Q: What does RPBE//rev-vdW-DF2 give for the reaction Ru(PhEt)(chd)* → Ru(cyclo[C(CHCH3)CHCHCHCHCH])(chd)* + H* on Ru(0001) precovered with 0.6 PhEt per nm² (1.59 nm² cell, PhEt: ethylbenzene, chd: 1,3-cyclohexadiene) (remark: any barrier to entering the layer is left out)?
A: The energy of the activated complex relative to the reactant in the gas phase is 1.27 eV.

Task: estimate the optB88-vdW//rev-vdW-DF2 result for the reaction MoCp(CO)2(NO)* → Mo(cyclo[CCHCHCHCH])(CO)2(NO)* + H* on Mo(110) precovered with 1.7 (Cp) per nm² (1.75 nm² cell) (remark: the same calculation in rev-vdW-DF2 missed its lab check on clean surfaces' barriers; the barrier may be too high, as the path starts above the reactants' lowest state).
Answer: energy of the activated complex relative to the reactant in the gas phase -3.76 eV